DFT (r2SCAN) gives La6SbO12 [R-3, no. 148] a principal EFG component V_zz at the La site of -12.4 ×10²¹ V/m², a η_Q(La) of 0.78, an abs(C_Q) for La of 61.5 MHz, a highest-frequency La NQR line of 12.3 MHz, a principal EFG component V_zz at the Sb site of 5.44 ×10²¹ V/m² and a η_Q(Sb) of 0.00.

r²SCAN+rVV10 gives SrCd2Br6·8H2O [P21212, no. 18] a principal EFG component V_zz at the Sr site of 3.24 ×10²¹ V/m², a η_Q(Sr) of 0.43, an abs(C_Q) for Sr of 23.9 MHz, a highest-frequency Sr NQR line of 3.92 MHz, a principal EFG component V_zz at the Cd site of -2.10 ×10²¹ V/m² and a η_Q(Cd) of 0.41.

r²SCAN+rVV10 predicts that La6GeAs2S3 [C2/m] has a principal EFG component V_zz at the Ge site of 0.79 ×10²¹ V/m², a η_Q(Ge) of 0.48, an abs(C_Q) for Ge of 3.73 MHz, a highest-frequency Ge NQR line of 0.610 MHz, a principal EFG component V_zz at the As site of 1.54 ×10²¹ V/m² and a η_Q(As) of 0.39.

DFT (r2SCAN) predicts that Zr3GeP [Cmcm, no. 63] has a principal EFG component V_zz at the Ge site of -5.21 ×10²¹ V/m², a η_Q(Ge) of 0.83, an abs(C_Q) for Ge of 24.7 MHz, a highest-frequency Ge NQR line of 3.87 MHz, a principal EFG component V_zz at the P site of -1.80 ×10²¹ V/m² and a η_Q(P) of 0.52.

DFT (r2SCAN) predicts that Al2CoTi3C [Fd-3m, no. 227] has a principal EFG component V_zz at the Ti site of -4.51 ×10²¹ V/m², a η_Q(Ti) of 0.72, an abs(C_Q) for Ti of 26.9 MHz, a highest-frequency Ti NQR line of 5.45 MHz, a principal EFG component V_zz at the Co site of -0.62 ×10²¹ V/m² and a η_Q(Co) of 0.00.

r²SCAN+rVV10 gives InSn2Bi [P4/mmm] a principal EFG component V_zz at the Bi site of 5.87 ×10²¹ V/m², a η_Q(Bi) of 0.00, an abs(C_Q) for Bi of 59.8 MHz and a highest-frequency Bi NQR line of 9.97 MHz.

DFT (r2SCAN) gives Sn4Au3As [Cmmm, no. 65] a principal EFG component V_zz at the As site of -2.05 ×10²¹ V/m², a η_Q(As) of 0.36, an abs(C_Q) for As of 15.4 MHz and a highest-frequency As NQR line of 7.87 MHz.

DFT (r2SCAN) gives CaNaAsO4 [Pnma, no. 62] a principal EFG component V_zz at the Na site of 1.03 ×10²¹ V/m², a η_Q(Na) of 0.61, an abs(C_Q) for Na of 2.59 MHz, a highest-frequency Na NQR line of 1.38 MHz, a principal EFG component V_zz at the Ca site of 2.91 ×10²¹ V/m² and a η_Q(Ca) of 0.04.

DFT (r2SCAN) gives Ag2Mg3La [P6/mmm, no. 191] a principal EFG component V_zz at the Ag site of 4.84 ×10²¹ V/m² and a η_Q(Ag) of 0.72.

r²SCAN+rVV10 gives ScPTe [Pmmn, no. 59] a principal EFG component V_zz at the Te site of 20.5 ×10²¹ V/m² and a η_Q(Te) of 0.27.

DFT (r2SCAN) predicts that PdNb8Ge2Sb4 [I-42m, no. 121] has a principal EFG component V_zz at the Nb site of 4.92 ×10²¹ V/m², a η_Q(Nb) of 0.60, an abs(C_Q) for Nb of 38.0 MHz, a highest-frequency Nb NQR line of 6.15 MHz, a principal EFG component V_zz at the Pd site of -0.89 ×10²¹ V/m² and a η_Q(Pd) of 0.00.

DFT (r2SCAN) predicts that AgPd4Mg [Cmmm, no. 65] has a principal EFG component V_zz at the Mg site of -0.41 ×10²¹ V/m², a η_Q(Mg) of 0.26, an abs(C_Q) for Mg of 1.95 MHz, a highest-frequency Mg NQR line of 0.577 MHz, a principal EFG component V_zz at the Ag site of -5.37 ×10²¹ V/m² and a η_Q(Ag) of 0.10.

r²SCAN+U predicts that Ti4La3CaO12 [Pm, no. 6] has a principal EFG component V_zz at the Ca site of -2.58 ×10²¹ V/m², a η_Q(Ca) of 0.20, an abs(C_Q) for Ca of 2.55 MHz and a highest-frequency Ca NQR line of 0.544 MHz.

DFT (r2SCAN) predicts that Zn4Rh5W [P4/mmm, no. 123] has a principal EFG component V_zz at the W site of 7.45 ×10²¹ V/m² and a η_Q(W) of 0.00.

DFT (r2SCAN) predicts that NaOsAsO6 [C2] has a principal EFG component V_zz at the As site of 3.56 ×10²¹ V/m², a η_Q(As) of 0.66, an abs(C_Q) for As of 26.8 MHz and a highest-frequency As NQR line of 14.3 MHz.

DFT (r2SCAN) gives NbPtZn [P63/mmc] a principal EFG component V_zz at the Zn site of 2.39 ×10²¹ V/m², a η_Q(Zn) of 0.00, an abs(C_Q) for Zn of 7.05 MHz and a highest-frequency Zn NQR line of 2.11 MHz.